Computed values

formula & theory & remark & d(ad–Pt), shortest, most stable site [Å] & height above the topmost atom of the clean surface at the most stable adsorption site [Å] & net atomic charge from Bader analysis at the most stable site [e] & absolute Hirshfeld spin moment of the adatom at its most stable site [μB] & hcp−fcc hollow-site energy difference [eV] \\
\hline
lone In ad-atom on Pt(111) & r²SCAN+rVV10 & the program warned about an electronic state & 2.72 & 2.22 & 0.66 & 0.00 & -0.009 \\